First-principles data

Formula	Case	Theory	Remark	Log10 of the uptake rate on TiN(100) over that on SiO2 (150 °C)	Log10 of the uptake rate on TiN(100) over that on SiO2 (250 °C)	Log10 of the uptake rate on TiN(100) over that on SiO2 (350 °C)
bare TiN(100) vs. amorphous SiO2 (4.1 OH nm⁻²)	initial uptake of tetrakis(dimethylamido)molybdenum after the inhibitor acetylacetone (enol) (100 Pa; a layer with a one-molecule gap in each cell wherever it stays), P_prec = 10 Pa	transition-state theory on rev-vdW-DF2//r2SCAN+rVV10 (no better than guessing on published processes)	this method missed its lab check on sticking probabilities; first steps on ideal surfaces, not a film's selectivity; one patch of a glass that a learned potential made; the slab has a lower form; this approach missed its lab check on selectivity; uptake on SiO2 may be too high; uptake on TiN(100) is rough	-36.8	-31.8	-28.8